Relaxed structures from a DFT study of randomly placed Hf atoms on Al sites in CuAl2 (I4/mcm); 2.9 per 100 lattice sites, or 4% of the Al sites

They can include metastable forms, forms that only their symmetry keeps from distorting, and reference structures, such as a clean host or a free molecule. Many lattices were held, and may come from another functional. Learned potentials proposed many of the starting structures, and made any amorphous part.

A periodic cell (134 Al, 70 Cu and 6 Hf atoms), relaxed in PBEsol with the lattice free:
210
Lattice="-11.9758 -5.9592 4.8068 -6.0576 12.0314 -4.84 -3.0013 -9.0278 -12.1441" pbc="T T T"
Cu -9.06 2.984 -15.757
Al -8.165 -1.062 -14.565
Al -10.116 0.894 -14.53
Al -7.478 1.579 -14.517
Cu -8.939 -3.066 -13.309
Cu -12.078 -0.018 -13.305
Cu -9.123 3.022 -13.319
Al -10.97 -4.052 -12.18
Al -17.093 -3.924 -12.19
Al -18.989 -1.958 -12.224
Al -3.942 -6.985 -12.099
Al -14.116 -5.098 -12.113
Al -8.05 -5.092 -12.08
Al -5.005 -3.981 -12.144
Al -12.925 -2.125 -12.102
Al -6.964 -2.084 -12.081
Al -10.059 -1.06 -12.143
Al -16.058 -1.006 -12.074
Al -14.118 0.904 -12.128
Al -11.162 2.053 -12.105
Al -7.042 3.987 -12.09
Al -8.221 0.899 -11.984
Cu -8.999 -9.012 -10.959
Cu -18.058 -6.005 -10.957
Cu -12.038 -6 -10.963
Cu -15.026 -3.027 -10.951
Cu -6.02 -6.021 -10.928
Cu -8.99 -3.032 -10.861
Cu -12.082 -0.015 -10.896
Cu -6.061 0.009 -10.91
Cu -9.087 3.095 -10.928
Al -9.896 -11.077 -9.76
Al -12.915 -9.899 -9.794
Al -13.002 -3.944 -9.753
Hf -17.507 -2.376 -9.755
Al -6.958 -10.014 -9.713
Al -5.056 -8.054 -9.701
Al -17.016 -8.003 -9.735
Al -11.012 -7.989 -9.717
Al -8.085 -6.965 -9.71
Al -14.065 -6.921 -9.744
Al -16.004 -5.044 -9.731
Al -9.987 -5.049 -9.702
Al -3.965 -4.986 -9.693
Al -6.906 -3.917 -9.723
Al -11.092 -2.024 -9.699
Al -5.037 -2.014 -9.734
Al -14.144 -0.984 -9.728
Al -8.144 -0.888 -9.744
Al -16.042 0.912 -9.736
Al -10.051 1.018 -9.713
Al -13.013 2.036 -9.703
Al -7.029 2.098 -9.73
Al -11.12 3.984 -9.708
Al -8.084 5.163 -9.699
Cu -11.95 -11.917 -8.563
Cu -14.95 -8.955 -8.559
Cu -8.965 -9.071 -8.539
Cu -18.066 -6.002 -8.506
Cu -6.014 -6.026 -8.517
Cu -12.065 -5.928 -8.535
Cu -15.069 -3.001 -8.52
Cu -9.067 -2.924 -8.49
Cu -12.081 0.016 -8.494
Cu -18.14 0.07 -8.55
Cu -6.048 0.056 -8.508
Cu -15.049 3 -8.512
Cu -9.047 3.075 -8.516
Cu -5.998 6.012 -8.515
Al -16.088 -0.98 -7.428
Al -17.099 2.096 -7.38
Al -8.014 7.068 -7.355
Al -14.03 -10.993 -7.346
Al -11.009 -9.898 -7.312
Al -6.979 -8.06 -7.298
Al -12.886 -7.963 -7.319
Al -15.983 -6.923 -7.34
Al -3.955 -6.856 -7.298
Hf -9.824 -6.825 -7.281
Al -14.09 -4.997 -7.3
Al -7.887 -4.837 -7.285
Al -17.113 -3.906 -7.275
Al -11.081 -3.93 -7.307
Hf -5.171 -3.737 -7.282
Al -13.017 -2.037 -7.317
Al -7.203 -1.8 -7.275
Al -10.016 -0.88 -7.287
Al -3.972 -0.909 -7.322
Al -14.14 0.944 -7.291
Al -8.096 1.032 -7.303
Al -11.113 2.088 -7.317
Al -5.073 2.082 -7.3
Al -13.003 3.999 -7.336
Al -7.005 4.009 -7.323
Al -9.949 5.143 -7.313
Al -2.047 -4.908 -7.233
Al -6.987 9.976 -7.226
Cu -14.95 -8.921 -6.159
Cu -12.015 -11.951 -6.139
Cu -8.971 -9.101 -6.077
Cu -5.993 -6.014 -6.061
Cu -12.055 -5.913 -6.074
Cu -15.039 -2.958 -6.096
Cu -9.081 -2.916 -6.059
Cu -2.933 -2.87 -6.077
Cu -12.068 0.015 -6.09
Cu -18.031 0.068 -6.133
Cu -6.041 0.074 -6.08
Cu -15.033 3.041 -6.105
Cu -9.057 3.06 -6.105
Cu -12.016 6.038 -6.091
Cu -6.025 5.994 -6.093
Cu -9.055 9.034 -6.044
Al -3.911 0.914 -4.976
Al -11.126 3.935 -4.965
Al -14.096 -12.883 -4.93
Al -12.944 -9.897 -4.937
Al -11.027 -8.015 -4.892
Al -8.048 -6.978 -4.885
Al -14.039 -6.87 -4.908
Al -15.979 -4.999 -4.903
Al -9.939 -5.023 -4.9
Al -3.892 -4.94 -4.883
Al -12.991 -3.912 -4.869
Al -6.9 -3.883 -4.856
Al -17.05 -1.974 -4.907
Al -11.086 -1.993 -4.853
Al -5.009 -1.993 -4.87
Al -14.092 -0.925 -4.892
Al -15.964 0.984 -4.922
Al -10.035 0.99 -4.91
Al -13.025 2.05 -4.898
Al -7.005 2.092 -4.921
Hf -18.621 2.453 -4.897
Al -5.032 3.959 -4.903
Al -14.027 5.091 -4.904
Al -9.93 6.939 -4.884
Al -8.102 -0.854 -4.814
Al -8.002 5.009 -4.81
Al -7.071 7.961 -4.819
Cu -14.934 -8.875 -3.742
Cu -5.961 -5.971 -3.674
Cu -11.98 -5.932 -3.661
Cu -15.003 -2.97 -3.68
Cu -8.975 -2.973 -3.692
Cu -12.053 0.045 -3.663
Cu -6.007 0.03 -3.678
Cu -9.044 2.979 -3.682
Cu -15.015 3.053 -3.658
Cu -12.05 6.039 -3.679
Cu -2.969 -2.931 -3.639
Cu -2.974 3 -3.646
Cu -5.955 5.962 -3.647
Cu -9.076 9.014 -3.613
Al -9.876 -6.893 -2.561
Al -12.884 -7.969 -2.526
Al -7.988 -5.006 -2.481
Al -11.016 -3.888 -2.483
Al -12.964 -2.009 -2.465
Al -6.938 -2.026 -2.472
Al -15.962 -0.92 -2.498
Al -9.985 -0.926 -2.467
Al -11.099 2.049 -2.451
Hf -6.583 3.59 -2.459
Al -10.281 4.741 -2.478
Al -14.015 -4.987 -2.446
Al -5.003 -3.935 -2.423
Al -3.951 -1.001 -2.427
Al -8.074 0.946 -2.446
Al -1.978 0.945 -2.415
Al -14.089 1 -2.45
Al -4.619 1.635 -2.414
Al -17.064 2.09 -2.436
Al -13.004 4.001 -2.432
Al -3.907 5.057 -2.417
Al -15.913 5.186 -2.354
Hf -8.274 6.678 -2.414
Al -14.009 7.083 -2.432
Al -11.073 8.06 -2.414
Cu -11.936 -5.906 -1.26
Cu -8.965 -2.964 -1.274
Cu -14.997 -2.945 -1.26
Cu -12.029 0.032 -1.244
Cu -5.998 -0.02 -1.226
Cu -9.029 2.988 -1.236
Cu -2.963 2.996 -1.192
Cu -15.043 3.069 -1.237
Cu -12.013 6.029 -1.223
Al -12.928 -3.901 -0.054
Al -15.974 0.996 -0.069
Al -17.168 3.932 -0.126
Al -10.624 -7.605 -0.03
Al -13.96 -6.87 -0.041
Al -9.9 -4.948 -0.04
Al -6.916 -3.938 -0.044
Al -11.012 -1.982 -0.047
Al -5.004 -2.03 0.008
Al -2.035 -0.999 0.031
Al -14.059 -0.898 -0.028
Al -8.039 -0.915 -0.035
Al -9.981 0.977 -0.014
Al -6.981 2.046 0.005
Al -13.019 2.063 -0.019
Al -3.889 0.895 0.111
Cu -11.946 -5.912 1.193
Cu -8.964 -2.959 1.155
Cu -12.008 0.036 1.174
Al -10.999 -3.872 2.407
Al -12.917 -1.992 2.393
Cu -11.963 -5.961 3.612

A periodic cell (134 Al, 70 Cu and 6 Hf atoms), relaxed in PBEsol with the lattice free:
210
Lattice="-2.9609 -3.023 -12.1874 -2.9655 -15.0358 2.4191 -14.977 3.0461 2.4745" pbc="T T T"
Cu -5.908 -5.998 -11.009
Cu -8.92 -3.052 -10.96
Cu -2.899 -3.027 -10.963
Al -6.881 -16.036 -9.78
Al -7.905 -13.035 -9.776
Al -9.807 -11.111 -9.761
Al -6.868 -9.986 -9.759
Al -4.948 -8.032 -9.789
Al -7.854 -6.974 -9.77
Al -6.901 -3.997 -9.776
Al -4.969 -2.089 -9.766
Al -10.419 -7.553 -9.701
Al -9.88 -4.992 -9.737
Al -3.886 -5.035 -9.748
Al -12.889 -4.004 -9.741
Al -10.972 -2.088 -9.725
Al -13.91 -0.903 -9.72
Cu -5.909 -11.997 -8.571
Cu -5.926 -6.013 -8.553
Cu -8.901 -15.079 -8.536
Cu -11.805 -12.061 -8.531
Cu -8.891 -9.062 -8.488
Cu -14.934 -8.922 -8.548
Cu -17.918 -5.97 -8.537
Cu -11.957 -6.049 -8.505
Cu -8.957 -3.06 -8.5
Cu -14.902 -2.958 -8.515
Cu -2.959 -2.976 -8.503
Al -13.644 -10.734 -7.518
Al -6.868 -14.098 -7.369
Al -4.941 -9.958 -7.36
Al -10.942 -16.097 -7.333
Al -12.827 -14.118 -7.276
Al -18.772 -14.029 -7.274
Al -9.892 -13.078 -7.258
Al -8.014 -11.171 -7.346
Al -19.982 -11.033 -7.275
Al -16.985 -9.956 -7.308
Al -10.971 -9.994 -7.282
Al -6.886 -8.054 -7.298
Al -18.85 -8.015 -7.325
Al -12.9 -8.042 -7.251
Al -15.901 -6.966 -7.319
Al -3.919 -7.006 -7.31
Al -13.992 -5.025 -7.303
Al -7.951 -5.008 -7.293
Al -11.014 -3.992 -7.294
Al -4.992 -3.977 -7.332
Al -16.965 -3.924 -7.31
Al -12.891 -2.051 -7.269
Al -6.963 -2.12 -7.289
Al -9.911 -0.995 -7.265
Hf -15.617 -12.718 -7.238
Al -15.87 -0.919 -7.247
Al -9.85 -6.89 -7.136
Cu -5.859 -11.997 -6.168
Cu -8.981 -15.19 -6.117
Cu -14.855 -15.084 -6.054
Cu -17.948 -11.968 -6.053
Cu -11.999 -12.044 -6.081
Cu -14.951 -9.04 -6.087
Cu -9.008 -9.006 -6.095
Cu -17.894 -5.98 -6.109
Cu -11.973 -6.01 -6.073
Cu -5.988 -5.981 -6.113
Cu -14.955 -2.977 -6.071
Cu -9.025 -3.021 -6.064
Cu -3.007 -2.981 -6.065
Cu -11.972 -0.009 -6.036
Al -6.927 -15.959 -4.864
Al -10.966 -14.086 -4.875
Al -16.927 -14.016 -4.892
Al -5.029 -14.005 -4.88
Al -19.959 -12.966 -4.873
Hf -8.021 -13.034 -4.932
Al -3.848 -11.057 -4.898
Al -9.987 -11.02 -4.869
Al -7.13 -10.197 -4.912
Al -18.867 -9.943 -4.869
Hf -5.132 -8.241 -4.899
Al -16.943 -8.028 -4.886
Al -13.994 -6.999 -4.862
Al -8.003 -6.985 -4.868
Al -3.978 -5.121 -4.874
Al -15.849 -5.043 -4.877
Al -12.95 -3.965 -4.858
Al -5.11 -2.147 -4.886
Al -17.011 -2.003 -4.851
Al -8.072 -1.011 -4.855
Al -14.006 -13.012 -4.797
Al -15.923 -11.07 -4.805
Al -12.906 -9.98 -4.846
Al -11.025 -8.045 -4.843
Al -9.944 -5.062 -4.827
Al -7.005 -4.005 -4.849
Al -11.044 -2.041 -4.825
Al -14.026 -0.941 -4.846
Al -15.926 1.01 -4.803
Cu -5.878 -11.974 -3.667
Cu -14.952 -9.044 -3.657
Cu -17.847 -6.009 -3.673
Cu -3.006 -3.085 -3.661
Cu -8.999 -15.155 -3.624
Cu -17.988 -11.983 -3.613
Cu -11.992 -12.043 -3.64
Cu -2.875 -9.062 -3.65
Cu -9.001 -9.011 -3.644
Cu -11.995 -5.992 -3.643
Cu -6.017 -5.999 -3.637
Cu -14.993 -2.984 -3.628
Cu -9.02 -3.017 -3.637
Cu -12.001 0.007 -3.602
Al -9.906 -13.042 -2.501
Al -8.026 -11.128 -2.5
Al -11.09 -9.933 -2.531
Al -6.898 -8.08 -2.455
Al -3.943 -7.019 -2.469
Al -4.188 -1.161 -2.45
Al -5.051 -15.961 -2.416
Al -12.913 -14.086 -2.405
Al -15.955 -13.012 -2.407
Al -3.929 -13 -2.406
Al -14.028 -11.081 -2.416
Al -16.978 -9.976 -2.394
Al -4.956 -9.953 -2.448
Al -12.953 -8.033 -2.438
Al -15.879 -7.009 -2.416
Al -9.982 -6.99 -2.442
Al -8.04 -5.069 -2.434
Al -2.034 -5.084 -2.433
Al -14.03 -5.03 -2.417
Al -17.038 -3.97 -2.423
Al -11.058 -3.965 -2.425
Al -5.034 -3.993 -2.44
Al -6.974 -2.076 -2.41
Al -12.948 -2.033 -2.388
Al -0.935 -2.048 -2.446
Al -9.956 -0.993 -2.408
Al -15.936 -0.936 -2.405
Al -14.01 0.975 -2.394
Al -6.974 -14.002 -2.342
Cu -8.94 -9.041 -1.258
Cu -9.032 -15.071 -1.216
Cu -17.97 -11.986 -1.19
Cu -11.944 -12.038 -1.231
Cu -5.974 -11.93 -1.238
Cu -14.927 -9.031 -1.211
Cu -2.933 -9.048 -1.219
Cu -11.998 -6.025 -1.212
Cu -5.964 -6.017 -1.204
Cu -14.984 -2.995 -1.194
Cu -8.997 -3.042 -1.212
Cu -2.972 -3.011 -1.228
Cu -11.95 -0.005 -1.178
Cu -6.05 -0.014 -1.195
Al -7.988 -6.991 -0.081
Al -9.945 -5.069 -0.082
Al -6.89 -3.938 -0.112
Hf -5.158 -14.228 -0.007
Al -11.039 -14.108 0
Al -13.961 -13 0.028
Hf -8.391 -12.606 0.019
Al -15.876 -11.07 0.015
Al -3.934 -11.094 0
Al -10.35 -10.599 0.018
Al -12.965 -9.96 0.027
Al -6.886 -9.945 -0.011
Al -16.965 -8.058 0.013
Al -4.961 -8.032 0.002
Al -13.993 -6.986 0.036
Al -2.01 -6.972 -0.037
Al -15.866 -5.039 0.046
Al -3.929 -5.048 -0.013
Al -12.946 -3.972 0.01
Al -0.914 -3.945 -0.037
Al -5.038 -2.061 0.015
Al -11.015 -2.045 0.035
Al -8.035 -1.01 0.024
Al -14.006 -0.92 0.016
Al -2.025 -0.905 0.001
Al -9.901 0.971 0.036
Al -10.926 -7.92 0.128
Cu -17.878 -12.051 1.23
Cu -11.929 -12.03 1.232
Cu -5.982 -11.972 1.221
Cu -14.969 -9.013 1.24
Cu -8.92 -8.994 1.242
Cu -2.954 -9.009 1.197
Cu -11.974 -5.982 1.24
Cu -5.972 -6.024 1.233
Cu -8.975 -3.054 1.224
Cu -14.951 -2.95 1.23
Cu -11.932 0.048 1.245
Al -6.96 -14.037 2.34
Al -15.814 -12.948 2.443
Al -17.027 -9.985 2.444
Hf -9.412 -6.432 2.399
Al -14.025 -5.007 2.448
Al -11.062 -3.89 2.416
Al -9.893 -13.013 2.493
Al -7.983 -11.076 2.496
Al -13.931 -10.989 2.543
Al -12.92 -8.004 2.486
Al -15.911 -6.956 2.46
Al -12.932 -1.967 2.45
Al -13.961 1.01 2.479
Al -10.993 -9.878 2.555
Cu -17.842 -12.018 3.696
Cu -11.876 -12.03 3.668
Cu -15.01 -8.959 3.675

A periodic cell (134 Al, 70 Cu and 6 Hf atoms), relaxed in PBEsol with the lattice free:
210
Lattice="12.0498 -5.9631 0.006 -3.0281 -8.9882 12.1612 -3.0192 -8.9457 -12.1279" pbc="T T T"
Cu -2.984 -8.942 -10.912
Al 7.048 -14.02 -9.677
Al 3.977 -12.882 -9.664
Al -0.941 -9.858 -9.678
Al 1.999 -10.994 -9.642
Cu 3.089 -14.986 -8.48
Cu 6.027 -11.967 -8.472
Cu 2.986 -8.985 -8.461
Cu -2.946 -8.948 -8.47
Cu -0.001 -11.96 -8.425
Al 7.095 -15.91 -7.339
Al 5.135 -14.023 -7.268
Al 8.095 -12.887 -7.268
Al 3.953 -11.035 -7.251
Al 6.988 -9.889 -7.258
Al -0.947 -8 -7.263
Al 2.043 -12.962 -7.245
Al -2.069 -11.016 -7.201
Al 0.941 -9.92 -7.248
Al -0.862 -14.082 -7.126
Cu 3.093 -14.951 -6.057
Cu 6.034 -11.933 -6.074
Cu 2.989 -8.98 -6.05
Cu -0.033 -5.979 -6.056
Cu 6.072 -17.858 -6.015
Cu -0.005 -11.967 -6.015
Cu -2.982 -8.932 -6.04
Al 6.921 -19.943 -4.892
Al 7.037 -13.943 -4.852
Al 4.011 -12.892 -4.853
Al 8.065 -10.98 -4.853
Al 5.054 -9.895 -4.87
Al 6.964 -7.977 -4.878
Al 2.033 -16.908 -4.828
Al 8.074 -16.917 -4.806
Al -0.953 -15.886 -4.802
Al 5.111 -15.837 -4.833
Al 1.003 -14.007 -4.825
Al -2.047 -12.874 -4.821
Al 2.055 -11.008 -4.832
Al -0.957 -9.908 -4.828
Al 0.956 -7.999 -4.829
Al -2.064 -6.911 -4.815
Al 3.938 -6.91 -4.848
Al -0.989 -3.939 -4.835
Cu 6.028 -11.92 -3.664
Cu 9 -8.945 -3.66
Cu 6.041 -17.874 -3.586
Cu 3.054 -14.889 -3.623
Cu -3.055 -14.842 -3.609
Cu 0.023 -11.948 -3.611
Cu -2.996 -8.955 -3.613
Cu 3.004 -8.953 -3.641
Cu -0.032 -5.987 -3.623
Al 1.994 -18.78 -2.479
Al 3.935 -16.915 -2.471
Al 3.979 -10.968 -2.45
Al 6.948 -9.895 -2.453
Al 5.055 -7.981 -2.455
Al 11.017 -7.969 -2.453
Al 4.56 -19.506 -2.438
Al -2.123 -16.953 -2.403
Al 0.957 -15.867 -2.416
Al 7.025 -15.878 -2.38
Al -0.975 -13.977 -2.414
Al 5.091 -13.987 -2.424
Al 2.076 -12.888 -2.404
Al 8.039 -12.916 -2.369
Al -3.961 -12.838 -2.355
Al -2.002 -10.988 -2.411
Al 9.959 -11.018 -2.438
Al 0.979 -9.905 -2.406
Al -0.952 -8.017 -2.405
Al 2.057 -6.885 -2.428
Al 8.042 -6.938 -2.448
Al 3.992 -4.961 -2.353
Al 0.893 -3.926 -2.434
Hf 6.552 -21.416 -2.341
Cu 3.017 -20.924 -1.153
Cu -0.045 -17.923 -1.157
Cu 2.96 -14.953 -1.2
Cu -3.015 -14.915 -1.192
Cu 0.029 -11.966 -1.208
Cu 5.962 -11.915 -1.248
Cu -2.95 -9.001 -1.182
Cu 8.994 -9 -1.25
Cu 3.025 -8.934 -1.236
Cu -0.021 -5.974 -1.187
Cu 6.069 -5.975 -1.232
Cu 2.929 -2.93 -1.209
Cu 6.009 -17.962 -1.149
Al -4.075 -16.896 -0.063
Al 2.118 -5.047 -0.094
Al -0.986 -3.95 -0.058
Al 0.914 -2.004 -0.085
Al -1.009 -15.907 0.036
Hf 6.793 -14.183 0.038
Al 0.927 -14.016 0.008
Al -2.035 -12.901 0.023
Al 3.942 -12.918 -0.017
Al 2.062 -10.986 -0.004
Al 7.988 -11.047 -0.033
Al -0.927 -9.928 0.025
Al 5.049 -9.881 -0.007
Al 0.977 -8.009 -0.012
Al 6.997 -8.033 -0.01
Al -2.119 -6.948 0.038
Al 4.057 -6.894 -0.027
Al 8.124 -5.062 -0.007
Hf 5.341 -3.591 -0.003
Al 5.06 -21.868 0.109
Al 7.003 -19.957 0.125
Al 1.317 -19.623 0.07
Al -2.155 -18.828 0.073
Al 8.084 -16.975 0.052
Al 1.992 -16.935 0.071
Al 4.785 -16.117 0.063
Al 10.076 -7.012 0.065
Al 3.96 -18.845 0.189
Cu 0.01 -11.979 1.203
Cu 5.933 -11.923 1.212
Cu 9.037 -9.026 1.172
Cu 3.023 -8.928 1.178
Cu -0.047 -5.992 1.232
Cu 6.092 -5.974 1.212
Cu 2.941 -2.956 1.237
Cu 3.055 -20.94 1.298
Cu -0.05 -17.941 1.284
Cu 6.028 -17.943 1.293
Cu -3.003 -14.934 1.252
Cu 2.92 -14.939 1.264
Cu -2.962 -8.991 1.282
Al 5.007 -14.026 2.423
Al 8.005 -12.903 2.439
Al -2.03 -11.036 2.438
Al 3.921 -10.998 2.399
Al 1.018 -9.963 2.412
Al 6.977 -9.926 2.399
Al 5.103 -8.017 2.367
Al 2.117 -6.99 2.417
Al 8.156 -6.953 2.382
Al 4.097 -5.004 2.375
Hf -0.549 -2.417 2.403
Al 5.091 -19.993 2.54
Al -2.06 -16.97 2.462
Al 3.927 -17.006 2.545
Al -5.019 -15.917 2.482
Al 0.925 -15.921 2.509
Al 7.009 -15.871 2.497
Al -0.976 -14.001 2.451
Al -3.969 -12.91 2.484
Al 2.011 -12.911 2.452
Al 9.954 -11.046 2.469
Al -0.907 -8.084 2.453
Al 1.411 -4.417 2.481
Al 2.064 -18.857 2.593
Cu -0.03 -11.98 3.631
Cu 5.883 -12.009 3.625
Cu 3.082 -8.98 3.622
Cu 9.095 -8.92 3.603
Cu 6.023 -17.895 3.691
Cu 2.985 -14.957 3.671
Cu -3.005 -14.948 3.683
Cu -2.967 -9.012 3.687
Cu 0.071 -6.076 3.68
Hf 8.049 -11.062 4.816
Al 7.075 -8.081 4.842
Al 6.982 -19.951 4.888
Al 1.996 -16.989 4.904
Al 8.058 -16.967 4.9
Al -1 -15.931 4.903
Al 5.046 -15.843 4.889
Al 0.905 -14.028 4.851
Al 6.98 -13.958 4.877
Al -2.089 -12.929 4.865
Al 3.881 -12.917 4.856
Al 1.99 -10.99 4.862
Al 5.102 -9.959 4.851
Al -0.948 -9.935 4.885
Al 1.009 -8.082 4.864
Al -1.945 -7.014 4.856
Al 4.094 -6.973 4.851
Al -0.989 -4.005 4.872
Cu 6.002 -17.906 6.094
Cu 2.937 -14.935 6.083
Cu 8.993 -14.937 6.099
Cu -0.102 -12.033 6.057
Cu 5.873 -12.002 6.122
Cu 3.09 -8.955 6.054
Cu 0.048 -6 6.1
Al 6.916 -9.859 7.173
Al 6.937 -15.888 7.306
Al -1.029 -14.036 7.323
Al 4.97 -14.002 7.325
Al 1.905 -12.892 7.296
Al 7.993 -12.831 7.279
Al -2.102 -10.997 7.299
Al 3.829 -10.991 7.292
Hf 0.807 -9.794 7.285
Al -1.202 -7.82 7.442
Cu 2.946 -14.926 8.497
Cu 8.896 -14.888 8.514
Cu -0.129 -11.999 8.529
Cu 5.871 -11.947 8.528
Cu 3.007 -8.931 8.548
Al 3.906 -12.898 9.74
Al 1.946 -11.004 9.691
Al -1.052 -9.859 9.686
Al 6.894 -14.003 9.766
Cu 8.968 -14.924 10.926
